Calculated properties

1. Sc2Ir6B [Fm-3m]: r2SCAN formation enthalpy -0.82 eV/atom
2. ordered TaMoSe₂.₅Te₁.₅ [P3m1, #156], neutral V_Se defect (site 2 of 5), relative to the pure elements, supercell of 36 atoms: PBEsol (remark: doubtful: it includes the strain energy of another functional's geometry) E_form 3.36 eV
3. Co9 Si2 Th1 [I4₁/amd, #141], neutral V_Co defect (10-fold site), relative to the pure elements, supercell of 24 atoms: PBEsol E_form 1.66 eV
4. HfNbRh6 [P4/mmm]: LDA DOS near EF (about ±0.4 eV) 0.775 states/eV per atom
5. (0 1 0) Nb3 Ru1 surface [Immm, #71], 9.0 Å slab: r2SCAN surface energy per unit area 2.43 J/m²
6. TiAuZn2 [P4/mmm]: r2SCAN DOS near EF (about ±0.4 eV) 0.794 states/eV per atom
7. Nb2 S8 Sn1 Ti1 [C2, #5], Ag_Sn defect, substituted fraction x = 1/4: rVV10 energy of substitution 0.86 eV
8. Ba3 Ga4 Ru4 [I4̄3m, #217]: SG4 G_VRH 29.56 GPa, VRH Young's modulus 78.53 GPa, elastic stiffness coefficient c11 100.6 GPa, elastic stiffness coefficient c12 64.03 GPa, elastic stiffness coefficient c44 40.81 GPa
9. (1 1 0) Al1 Pt2 Ti1 surface [P4/mmm, #123], 8.0 Å slab: HISS+SOC computed bandgap 0.00 eV
10. Mg3Pt4Zn [C2/m], In substituting for Zn, 1 in 4: r2SCAN energy of substitution 0.11 eV
11. CaHgSn [P63mc], (10-10) surface, 16.6 Å film: r2SCAN+SOC DOS near EF (about ±0.2 eV) 0.309 states/eV per atom
12. Bi3GaS3TeSe2 [Pm]: vdW-DF3-opt2 (remark: doubtful: it includes the strain energy of another functional's geometry) formation enthalpy -0.40 eV/atom
13. thortveitite-type In2Ge2O7 [C2/m], Ca substituting for In, 1 in 6: GW (G₀W₀@HSE06) computed energy separation between the highest filled and lowest empty states 2.676 eV
14. Bi1 Br1 Mg1 S2, film, in (100) orientation,, ~13 Å thick, indexed on the ordered crystal's axes, outermost Bi replaced by In: HSE06 ionization potential (IP) 5.89 eV
15. Fr1 Po2 Y1 [P6₃/mmc, #194], I_Po defect, doped with 6.25% iodine: r2SCAN unit cell dimension a 4.639 Å, c 18.53 Å, mean dopant–neighbour distance over the 3 closest atoms 3.296 Å, relative change in volume per atom -0.579 %
16. Cs2 Cu3 F12 Hf1 [R3̄m, #166], neutral Fᵢ defect, 36-site supercell: r2SCAN (remark: not the ground state) computed widest DOS gap near the Fermi level EF 2.523 eV, computed energy separation between the highest filled and lowest empty states 0.000 eV
17. strontium zinc oxide (SrZnO₂) [Pna2₁, #33], (1 0 0) facet, 9.4 Å slab: MACE-MPA-0 (machine-learned potential) surface energy per unit area 0.63 J/m²
18. Fe4Ni5, (100) film, about 11 Å thick ({110} on the underlying cubic axes), with Ru for the outermost Fe: PBEsol WF 4.66 eV
19. Br2 F1 Y1 [Immm, #71], two-dimensional crystal, 4-layer slab: HSE06+D3 cleavage energy 0.13 J/m²
20. (1 1 0) Mg5 Zn1 surface [P4/mmm, #123], 11.2 Å slab: PBEsol WF 3.72 eV
21. Sc5CuSe5S3 [Cm]: PBEsol formation enthalpy -1.59 eV/atom
22. (1 1 0) Ag1 Sc4 Zn1 surface [P4/mmm, #123], 9.2 Å slab: PBEsol WF 3.30 eV
23. Ga4Al2PAs5 [Pm], neutral Ga vacancy (site 2 of 4), 24-atom cell, from the pure elements: PBEsol (remark: doubtful) E_form 3.58 eV
24. Au2 Ba6 Ir1 Pt1 [R3, #146]: HSE06 DOS near EF (about ±0.4 eV) 0.559 states/eV per atom